| crystal | space group | system | theory | remark | net magnetic moment of the simulation cell (spin only) [μB] | max. atomic spin moment ms [μB] |
|---|---|---|---|---|---|---|
| Sr3SbBr3 | Pm-3m | neutral antisite Sb on the Br sublattice (Sb(Br)), 28-atom supercell | r2SCAN meta-GGA | doubtful: the moment doesn't fit the electron count, so bands are partly filled on this k-mesh | 1.879 | 0.495 |